1. Ba4InO (001) surface (space group I4_1/a, tetragonal), 13.5 Å thick film: vdW-DF (remark: doubtful: it includes the strain energy of another functional's geometry) surface energy per unit area 0.6 J m-2
2. PtTe5 (space group Cmmm), (100) surface, 8.2 Å film: HSE12 (remark: doubtful: it includes the strain energy of another functional's geometry) surface energy per unit area 0.6 J m-2
3. Fe4PdNi7 (space group P-1), (001) surface, 12.3 Å film: DFT-r2SCAN surface energy per unit area 2.3 J m-2
4. NpOS (100) surface (space group P4/nmm, tetragonal), 5.6 Å thick film: MACE-MPA-0 (machine-learned potential) surface energy per unit area 1.0 J m-2
5. RhAu8 (100) surface (space group I4/mmm, tetragonal), 8.6 Å thick film: DFT-HSE06 (remark: doubtful: it includes the strain energy of another functional's geometry) surface energy per unit area 1.1 J m-2
6. Cu2Al5 (space group I4/mmm), (110) surface, 9.9 Å film: DFT-HSE06 (remark: doubtful: it includes the strain energy of another functional's geometry) surface energy per unit area 1.1 J m-2
7. FePdNi4 (space group C2/m), (110) surface, 6.4 Å film: PBEsol+SOC surface energy per unit area 2.5 J m-2
8. Sc3RuRh2Ga3 (space group P-62m), (10-10) surface, 6.3 Å film: DFT-HSE06 (remark: doubtful: it includes the strain energy of another functional's geometry) surface energy per unit area 1.7 J m-2
9. Ag9Cu (101) surface (space group P4/m, tetragonal), 10.1 Å thick film: DFT-HSE06 (remark: doubtful: it includes the strain energy of another functional's geometry) surface energy per unit area 1.0 J m-2
10. In4GaN5 (100) surface (space group Imm2, orthorhombic), 3.4 Å thick film: HSEsol (remark: doubtful: it includes the strain energy of another functional's geometry) surface energy per unit area 1.3 J m-2
11. HfGe2BiO8 (space group I-4m2), (100) surface, 10.2 Å film: DFT-r2SCAN surface energy per unit area 0.8 J m-2
12. LaRu2Si2N (100) surface (space group I4/mmm, tetragonal), 10.2 Å thick film: DFT-PBEsol surface energy per unit area 2.1 J m-2
13. LaYBi (100) surface (space group P4/nmm, tetragonal), 11.5 Å thick film: DFT (LDA) (remark: doubtful: it includes the strain energy of another functional's geometry) surface energy per unit area 1.1 J m-2
14. Sc4HfAl2 (space group R-3m), (0001) surface, 21.8 Å film: DFT-HSE06 (remark: doubtful: it includes the strain energy of another functional's geometry) surface energy per unit area 1.3 J m-2
15. RuIrNi2Al4 (11-20) surface (space group R-3m, rhombohedral), 4.1 Å thick film: DFT-PBEsol surface energy per unit area 2.1 J m-2
16. monoclinic Y2O3 (001) surface (space group C2/m, monoclinic), 14.0 Å thick film: DFT-HSE06 surface energy per unit area 2.4 J m-2 [experimental value: Y2O3 (monoclinic, C2/m): mean surface energy 2.78 J/m² (surface enthalpy)]
17. Ta2W3Mo2 (0001) surface (space group R-3m, rhombohedral), 12.9 Å thick film: BLYP (remark: doubtful: it includes the strain energy of another functional's geometry) surface energy per unit area 3.1 J m-2
18. Cu6Al (11-20) surface (space group R-3m, rhombohedral), 6.5 Å thick film: DFT-HSE06 (remark: doubtful: it includes the strain energy of another functional's geometry) surface energy per unit area 1.3 J m-2
19. RbAuS2 (101) surface (space group P4/mbm, tetragonal), 14.5 Å thick film: PET-OMat-S (machine-learned potential) surface energy per unit area 0.5 J m-2
20. Sc2SiTe (10-10) surface (space group R-3m, rhombohedral), 6.8 Å thick film: vdW-DF3-opt1 (remark: doubtful: it includes the strain energy of another functional's geometry) surface energy per unit area 1.1 J m-2
21. TiAg4 (100) surface (space group I4/m, tetragonal), 6.4 Å thick film: HSEsol (remark: doubtful: it includes the strain energy of another functional's geometry) surface energy per unit area 1.8 J m-2
22. NiGe (10-10) surface (space group P6/mmm, hexagonal), 10.0 Å thick film: DFT-r2SCAN surface energy per unit area 1.4 J m-2
23. Ta5Nb4Pt (110) surface (space group P4/mmm, tetragonal), 9.3 Å thick film: vdW-DF-cx (remark: doubtful: it includes the strain energy of another functional's geometry) surface energy per unit area 2.7 J m-2
24. Cs3VO2S2 (space group Imm2), (100) surface, 9.8 Å film: DFT-PBEsol (remark: doubtful: the cells may differ in a second way, such as a distortion that only some of them made, so their differences needn't come from the stated change) surface energy per unit area 0.1 J m-2